HISS + transition-state theory with r2SCAN prefactors run on H_O centre in a-In2O3 computed in 150-atom cells, site average (remark: a learned potential made the glass; not checked against measurements; in r2SCAN it would probably ionise first at most sites) finished: log10(rate/s⁻¹) at T = 100 °C, metal-bound H hopping to another metal by the lowest-barrier path, charge +1 = -4.7, log10(rate/s⁻¹) at T = 250 °C, metal-bound H hopping to another metal by the lowest-barrier path, charge +1 = 0.4, log10(rate/s⁻¹) at T = 400 °C, metal-bound H hopping to another metal by the lowest-barrier path, charge +1 = 3.2
HISS + transition-state theory with r2SCAN prefactors run on interstitial N2 molecule in InGaZnO4 (amorphous, low density, 5.53 g/cm³), averaged over sites bordering voids (remark: a learned potential made the glass; not checked against measurements; a lower hop is often missed; one hop doesn't show how mobile it is) finished: log10(Γ/s⁻¹) for N2 site-to-site hopping via the lowest barrier, q = 0, T = 100 °C = -14.6, log10(Γ/s⁻¹) for N2 site-to-site hopping via the lowest barrier, q = 0, T = 250 °C = -7.2, log10(Γ/s⁻¹) for N2 site-to-site hopping via the lowest barrier, q = 0, T = 400 °C = -3.1
DD-PBE0 + transition-state theory with r2SCAN prefactors run on interstitial N2 molecule in 3:1:1 amorphous In-Ga-Zn oxide (ratio In:Ga:Zn), averaged over sites bordering voids (remark: a learned potential made the glass; not checked against measurements; a lower hop is often missed; one hop doesn't show how mobile it is) finished: log10(Γ/s⁻¹) for N2 site-to-site hopping via the lowest barrier, q = 0, T = 100 °C = -18.0, log10(Γ/s⁻¹) for N2 site-to-site hopping via the lowest barrier, q = 0, T = 250 °C = -9.4, log10(Γ/s⁻¹) for N2 site-to-site hopping via the lowest barrier, q = 0, T = 400 °C = -4.6